Relaxed structures from a DFT study of SiH3Cl adsorbed on bare monoclinic ZrO2(-111)

They can include metastable forms and reference structures, such as a clean host or a free molecule. Learned potentials proposed many of the starting structures, and made any amorphous part.

A slab (ClH3O72SiZr36), relaxed in r2SCAN+rVV10 with the first 36 atoms held:
113
Lattice="11.9703 0 0 -4.9808 11.1149 0 0 0 26" pbc="T T F"
O 8.003 3.232 5
O 2.352 6.937 5
O -3.298 10.642 5
O 10.682 0.442 5.446
O 5.032 4.147 5.446
O -0.619 7.852 5.446
O 4.436 0.532 5.537
O -1.214 4.237 5.537
O 5.106 7.942 5.537
O 8.232 0.659 5.926
Zr 9.528 2.347 5.899
O 2.582 4.364 5.926
Zr 3.877 6.052 5.899
O -3.069 8.069 5.926
Zr -1.773 9.757 5.899
O 1.8 2.027 6.142
O 8.12 5.732 6.142
O 2.47 9.437 6.142
Zr 3.832 2.599 6.155
Zr -1.819 6.304 6.155
Zr 4.501 10.009 6.155
Zr 6.307 0.128 6.431
Zr 0.589 0.353 6.428
Zr 0.657 3.833 6.431
Zr 6.909 4.058 6.428
Zr 6.976 7.538 6.431
Zr 1.258 7.763 6.428
O 5.876 2.143 6.948
O 0.226 5.848 6.948
O 6.546 9.553 6.948
O -0.562 2.257 7.149
O 5.758 5.962 7.149
O 0.108 9.667 7.149
O 8.593 3.098 7.498
O 2.943 6.803 7.498
O -2.708 10.508 7.498
O 3.781 2.975 8.132
O -1.877 6.66 8.136
O 4.441 10.369 8.14
O 6.699 0.216 8.512
O 1.044 3.925 8.511
O 7.365 7.62 8.512
O 0.242 0.31 8.743
O 6.563 4.014 8.739
O 0.912 7.717 8.73
Zr -0.111 5.771 9.046
Zr 6.211 9.486 9.04
Zr 5.554 2.067 9.057
O 4.25 0.472 9.168
O -1.402 4.177 9.202
O 4.922 7.878 9.194
Zr -0.277 2.306 9.314
Zr 6.038 5.999 9.301
Zr 0.394 9.709 9.284
Zr 8.613 3.577 9.509
Zr 2.964 7.323 9.502
Zr -2.681 11.032 9.517
O 9.746 1.719 9.601
O 4.102 5.43 9.634
O -1.557 9.137 9.607
Zr 2.8 3.827 9.75
Zr -2.844 7.556 9.744
Zr 8.438 0.142 9.78
O 1.777 1.902 10.074
O 8.111 5.584 10.083
O 2.444 9.306 10.072
O 7.307 1.986 10.303
O 1.652 5.696 10.294
O -4.001 9.395 10.291
O 4.516 2.887 10.65
O -1.077 6.66 10.652
O 5.226 10.331 10.661
O -0.234 2.843 11.335
O 6.122 6.574 11.333
O 0.42 10.263 11.297
O 3.292 7.361 11.635
O -2.375 11.054 11.643
O 8.94 3.661 11.658
O -3.187 7.457 11.841
O 8.089 0.07 11.878
O 2.483 3.777 11.867
O 6.488 3.942 12.347
Zr 7.864 5.465 12.265
Zr 1.434 1.851 12.381
Zr 2.028 5.774 12.367
Zr 2.097 9.298 12.371
Zr -3.595 9.466 12.37
Zr 7.729 2.096 12.483
Zr 4.527 3.319 12.618
Zr -1.108 7.045 12.626
O 0.918 7.601 12.596
Zr 5.222 10.698 12.63
O 0.264 0.136 12.652
Zr 5.052 7.306 12.829
O 5.782 1.59 12.908
O 0.145 5.263 12.938
O 6.473 8.876 12.949
Zr -0.515 11.008 12.897
O 9.767 1.547 13.037
Zr -1.194 3.538 12.991
O 3.939 5.426 13.248
O 3.32 1.756 13.343
O -2.297 5.524 13.291
O -1.727 9.08 13.255
O 3.987 9.141 13.331
O 0.368 2.664 13.831
O 1.001 10.097 13.797
O 6.649 6.226 13.908
Cl 8.311 3.293 14.724
H 5.528 4.293 15.277
Si 6.108 5.662 15.357
H 4.992 6.604 15.703
H 7.146 5.735 16.404
